Sr6YRh(BO3)6 [R-3]; DFT-r2SCAN; elastic constant (C15): 6.2 GPa
AgYbSb [Pnma]; DFT-r2SCAN; absorption of a small sphere in water (400 to 700 nm): 8.1 μm²/μm³; absorption of a small sphere in water (700 to 1350 nm): 3.9 μm²/μm³
C$_{24}$H$_{36}$F$_{3}$NO$_{2}$ [P1]; r2SCAN+rVV10; bulk over shear modulus: 2.35; longitudinal sound speed: 3.62 km/s; transverse sound speed: 1.89 km/s; mean sound speed: 2.11 km/s; Debye temperature: 312 K; minimum lattice thermal conductivity: 1.0 W/(m K)
PtRb$_{4}$O$_{4}$ [I4/m]; DFT-r2SCAN; site moments (Pt): 0.65 μB; site moments (O): 0.26 μB
Np$_{3}$MnK$_{4}$O$_{12}$ [Im$\bar{3}$m], 237Np Mössbauer spectroscopy; DFT-r2SCAN; isomer shift against NpAl2 (Np): -60 mm/s
C$_{14}$H$_{12}$CuN$_{6}$NiO$_{2}$ [C2/c]; r2SCAN+rVV10; elastic constant (C11): 36.3 GPa; elastic constant (C12): 36.1 GPa; elastic constant (C13): 28.9 GPa; elastic constant (C22): 80.9 GPa; elastic constant (C23): 38.7 GPa; elastic constant (C33): 39.7 GPa
NiNb$_{2}$Si$_{2}$ [C2/m]; DFT-r2SCAN; resistivity times mean free path along worst axis: 50.2 ×10⁻¹⁶ Ω m²
Ra$_{2}$AtBrF$_{2}$ [P4mm]; r2SCAN shifted to the HSE06 gap+SOC; refractive index at long wavelengths: 1.89; electronic permittivity: 3.58; refractive index at 589 nm: 1.94; birefringence at long wavelengths: 0.016; birefringence at 589 nm: 0.019; Abbe number: 26
Ir$_{2}$Sr$_{3}$Sb$_{3}$ [Cmcm]; r2SCAN+rVV10; plasma frequency: 2.94 eV; rms Fermi velocity: 3.98 ×10⁵ m/s; resistivity times mean free path: 25.6 ×10⁻¹⁶ Ω m²; lowest plasma frequency: 1.85 eV; highest plasma frequency: 4.08 eV; resistivity times mean free path along best axis: 15.0 ×10⁻¹⁶ Ω m²
Al$_{5}$Fe$_{6}$W [Cmmm]; DFT-r2SCAN; elastic constant (C11): 276 GPa; elastic constant (C12): 7.3 GPa; elastic constant (C13): 49.7 GPa; elastic constant (C22): 273 GPa; elastic constant (C23): 99.7 GPa; elastic constant (C33): 245 GPa
MgB$_{2}$F$_{8}$ [C2/c]; r2SCAN+rVV10; electron mass (at 2° from c): 0.62 m_e; electron mass (along b): 0.68 m_e; electron mass (at 2° from the normal to the bc plane): 0.70 m_e
Ga$_{2}$AuPd$_{2}$ [P4/mbm]; DFT-r2SCAN; formation energy: -0.48 eV per atom
LiGeF$_{3}$ [R$\bar{3}$]; r2SCAN+rVV10; quadrupole coupling size (Ge): 85.1 MHz; highest NQR line (Ge): 14.2 MHz; field gradient Vzz (F): 10.8 ×10²¹ V/m²; field gradient's asymmetry (F): 0.23
C$_{21}$H$_{24}$O$_{8}$S$_{2}$ [P1]; r2SCAN+rVV10; electron mass (along a): 1.7 m_e; electron mass (at 7° from the normal to the ac plane): 32 m_e
K4Pu3TiSe8 [R-3m]; r2SCAN+rVV10; sizes of spin moments (with spin-orbit coupling, Pu): 4.63 μB; sizes of spin moments (with spin-orbit coupling, Ti): 0.99 μB; net spin moment (with spin-orbit coupling): 15.56 μB per formula unit
Rb3(SeO4)F [P-43m]; DFT-r2SCAN; volume: 21.2 Å³ per atom
Cu2CdO4 [I41/a]; r2SCAN+SOC; valence spin splitting: 0.00 meV; valence spin splitting coefficient α: 0.00 eV Å; conduction spin splitting: 0.00 meV; conduction spin splitting coefficient α: 0.00 eV Å
Al$_{9}$Ag$_{4}$La$_{11}$ [Cmmm]; DFT-r2SCAN; mean Bader charge (La): 1.16 e; mean Bader charge (Ag): -1.20 e; mean Bader charge (Al): -0.88 e
SmCoSi3 [I4mm]; DFT-r2SCAN; mean Bader charge (Sm): 1.55 e; mean Bader charge (Co): -1.02 e; mean Bader charge (Si): -0.18 e
Pb$_{2}$NiZr$_{6}$ [P$\bar{6}$2m]; DFT-r2SCAN; nearest neighbours (Zr–Ni): 2.62 Å; nearest neighbours (Zr–Pb): 3.05 Å
VCrMg$_{14}$O$_{16}$ [Pmmm]; r2SCAN+U; elastic constant (C44): 138 GPa; elastic constant (C55): 135 GPa; elastic constant (C66): 146 GPa
Tl$_{2}$HgSe$_{2}$O$_{6}$ [R$\bar{3}$m]; r2SCAN shifted to the HSE06 gap; refractive index at 589 nm (across c): 2.20; refractive index at 589 nm (along c): 2.12
Ir$_{3}$La$_{4}$Ge [Pmm2]; DFT-r2SCAN; bulk modulus: 86 GPa
Ba3CeCrS6 [R-3c]; DFT-HSE06; theoretical band gap: 2.37 eV
SrZnO2 [Pnma]; DFT-r2SCAN; electron effective mass: 0.35 electron masses
As$_{2}$TeSe$_{6}$ [C2/m]; r2SCAN+rVV10; elastic constant (C11): 44.6 GPa; elastic constant (C12): 33.9 GPa; elastic constant (C13): 32.4 GPa; elastic constant (C22): 95.1 GPa; elastic constant (C23): 26.5 GPa; elastic constant (C33): 62.5 GPa
Fe3Pt13 [Amm2]; DFT-r2SCAN; theoretical band gap with spin-orbit coupling: 0.00 eV
VSnKCl$_{6}$ [P312]; r2SCAN+U+rVV10; magnetisation: 0.090 T
colquiriite-type CrCaLiF$_{6}$; r2SCAN+U; gap slope with pressure: 14.1 meV/GPa; theoretical gap slope with log volume: -1.00 eV; theoretical least direct gap slope with log volume: -1.03 eV; log moment slope with log volume: 0.03; hydrostatic bulk modulus: 70.6 GPa
paraelectric TaLiO$_{3}$; DFT-r2SCAN; hole mass (in the ab plane): 2.9 m_e; hole mass (along c): 2.1 m_e
Ge [P4$_{2}$/mnm]; DFT-r2SCAN; formation energy: 0.11 eV per atom
PtBa$_{2}$SbN [P4/mmm]; r2SCAN+rVV10; absorption of a small sphere in water (400 to 700 nm): 20 μm²/μm³; absorption of a small sphere in water (700 to 1350 nm): 3.4 μm²/μm³